First-principles data

According to r2SCAN+rVV10, Na2PbI4 (space group Cmmm) has an incompressibility of 15 GPa. According to G₀W₀@r2SCAN, with the vacuum from r2SCAN, a (100) slab of monoclinic CaGeO3 (space group #14) has an EA (G0W0, most stable surface) of 2.30 eV and a G0W0 ionization potential of the most stable surface of 8.52 eV. According to r²SCAN, orthorhombic MnHfSi (space group #62) has a highest magnetic moment on any atom of 3.05 Bohr magnetons, a Js of 0.00 T, a Fermi-level spin polarization magnitude of 0.00 % and a FM stabilisation energy against the most favourable competing order of -64 meV per magnetic atom. According to r2SCAN+rVV10, the (02-21) surface of PdAu (space group R-3m) has an E_surf of 1.7 J/m^2. According to r²SCAN, Co4SnSb12 (space group Im-3) has an enthalpy of formation of 0.0 eV per atom. According to r²SCAN, orthorhombic GaCdAgTe3 (space group #20) has a magnetic moment per atom of 0.0 Bohr magnetons per atom. At the r2SCAN+rVV10 level, a (100) slab of monoclinic Nb2Te2Se (space group #12) shows an E_surf of 0.3 J/m^2. At the r²SCAN level, orthorhombic Ti4BN2 (space group #63) shows a Wulff shape elongation of 1.09, a particle flatness (Wulff model) of 1.047, a largest {hkl} Wulff area fraction of 51 %, a surface energy weighted by Wulff facet area fractions of 2.31 J/m^2, a formation energy ΔEf for a 5 nm crystallite of -1.223 eV per atom and an equilibrium morphology sphericity of 0.89. At the r²SCAN level, monoclinic NiNb2Si2 (space group #12) shows an incompressibility of 214 GPa. At the the study of a defect (r2SCAN+rVV10, against HSE06's band edges) level, Be on Al's site in CaAl2Br8 (space group C2/m) shows a mid-gap defect formation energy in the most favourable chemical-potential limit of 0.90 eV. At the r²SCAN level, a (11-1) slab of monoclinic Hf4ON (space group #14) shows an E_surf of 2.2 J/m^2. According to HSE06, monoclinic Cu2PbO2 (space group #15) has an enthalpy of formation of -0.7 eV per atom.